B3LYP predicts that Al1 La1 O6 W1 (P312) has a calculated widest gap near the Fermi level of 4.898 eV and a calculated gap between filled and empty levels of 4.898 eV.
HISS+SOC predicts that the neutral Zn_{Cd} defect in Cd1 Te2 Zn1 (P3m1) (supercell of 36 atoms) has a calculated widest gap near the Fermi level of 1.705 eV and a calculated gap between filled and empty levels of 1.705 eV.
r2SCAN predicts that a neutral Cd vacancy (site 3 of 4) in Cd7ZnS8 (Imm2) (32-atom cell) has a calculated widest gap near the Fermi level of 0.775 eV and a calculated gap between filled and empty levels of 0.000 eV.
HSE06 gives the neutral S_{Se} defect (site 2 of 2) in Cd7 S4 Se2 Te1 (R3m) (supercell of 42 atoms) a calculated widest gap near the Fermi level of 0.616 eV and a calculated gap between filled and empty levels of 0.616 eV.
LDA gives Ca2Ga2O5 (Ima2) a calculated widest gap near the Fermi level of 2.331 eV and a calculated gap between filled and empty levels of 2.331 eV.
HSE06 gives the neutral Va_{P} defect in Ba3 P1 Sb2 (P-62m) (supercell of 36 atoms) a calculated widest gap near the Fermi level of 0.454 eV and a largest spin moment on one atom of 0.015 μB.
rVV10 gives the I_{Se} defect (site 1 of 3) in Ge2 S1 Se3 (Cm) (substitution level 1/18) a calculated widest gap near the Fermi level of 0.359 eV and a calculated gap between filled and empty levels of 0.000 eV.
HSE06 predicts that Hg1 Se3 Te3 Zn5 (Cm) has a calculated widest gap near the Fermi level of 1.426 eV and a calculated gap between filled and empty levels of 1.426 eV.